DFT results

Q: What does DFT-r2SCAN give for LiV$_4$S$_8$ [C2/m, no. 12]?
A: The net moment is 0.4 μB/atom.

Q: What does DFT-r2SCAN give for Mn$_3$Pd$_{12}$Pt [P4/mmm, no. 123]?
A: The net moment is 1.0 μB/atom.

Task: estimate the DFT-r2SCAN result for Ta$_2$MnFe$_3$ [P6$_3$/mmc, no. 194].
Answer: net moment 0.3 μB/atom

Q: What does r2SCAN+U give for Rb$_3$Sr$_2$PuO$_6$ [C2/m, no. 12]?
A: The net moment is 0.2 μB/atom.

Task: estimate the r2SCAN+U result for BaLa$_2$VO$_5$ [Immm, no. 71].
Answer: net moment 0.0 μB/atom

Task: estimate the r2SCAN+U result for Mn$_2$Si(P$_2$O$_7$)$_2$ [C2/c, no. 15].
Answer: net moment 0.0 μB/atom

Q: What does r2SCAN+rVV10 give for monoclinic Cs3US4 [P2/c, #13]?
A: The net moment is 0.0 μB/atom.

Q: What does r2SCAN+rVV10 give for Rb2NiFeS4 [Fddd]?
A: The net moment is 0.2 μB/atom.